DFT results

crystal	space group	theory	result
AgLi2AcBi2	P-3m1	DFT (r2SCAN)	ρ_calc 8.258 g/cm³; mean nearest-neighbour distance 2.965 angstrom; length of lattice vector a 4.786 angstrom; cell parameter along the c axis 7.771 angstrom; average Ag-site bond length (12 nearest neighbors) 3.133 angstrom
Cd5Li4	I4/mmm	DFT (r2SCAN)	ρ_calc 5.643 g/cm³; mean nearest-neighbour distance 2.869 angstrom; length of lattice vector a 8.813 angstrom; cell parameter along the c axis 4.469 angstrom; average Cd-site bond length (12 nearest neighbors) 2.999 angstrom
ordered Sn0.5Si0.5As	I-42d	DFT (r2SCAN)	ρ_calc 5.060 g/cm³; mean nearest-neighbour distance 2.504 angstrom; length of lattice vector a 6.798 angstrom; cell parameter along the c axis 8.426 angstrom; average Sn-site bond length (4 nearest neighbors) 2.930 angstrom
MnCoP	P-62m	DFT (r2SCAN)	ρ_calc 7.087 g/cm³; mean nearest-neighbour distance 2.278 angstrom; length of lattice vector a 5.833 angstrom; cell parameter along the c axis 3.455 angstrom; average Co-site bond length (4 nearest neighbors) 2.244 angstrom